Gd2H2ICl3 (P3m1, No. 156) by r2SCAN+rVV10 → electric field gradient (EFG) V_zz at iodine nuclei 12.6 ×10²¹ V/m², I quadrupolar asymmetry parameter η_Q 0.00, magnitude of e²qQ/h at the I site 209 MHz, highest I NQR frequency 62.8 MHz